With r2SCAN+rVV10, we obtain for the reaction Si-O + HBr → Si-Br + H-O of one molecule with one Si-O bond in borophosphosilicate glass (Si28B6P4O75, B:P:Si = 3:2:14) (at one 1.62 Å bond selected for a low transition-state energy, attacked Si coordinated by 4 O, leaving O by 1 B and 1 Si, Si–O–B angle 123°) (remark: this method missed its lab check on reaction energies; the glass is a bond-switching model; other bonds change too) a free energy of reaction (each gas at 1 bar, 25 °C) of 1.16 eV, a free energy of reaction (each gas at 1 bar, 400 °C) of 1.75 eV and a free energy of reaction (each gas at 1 bar, 900 °C) of 2.50 eV.